{"formula": "SbSe2", "case": "Bi(Se) center (3-fold site) in a sheet, 1 of 48 replaced", "xc": "DFT (r2SCAN)", "net spin moment of the cell [μB]": 1, "largest spin moment on one atom [μB]": 0.230}
{"formula": "Sc8GeAs5", "sg": "I-4", "case": "Y(Sc) center (site 2 of 2), 1 of 16 replaced", "xc": "r2SCAN+SOC", "remark": "doubtful: it includes the strain energy of another functional's geometry", "substitution energy [eV]": 0.04}